DFT-PBE run on Sn2ZnO3, sheet finished: minimum optical phonon frequency ω_min at the Γ point (imaginary modes negative) = 34.65 cm⁻¹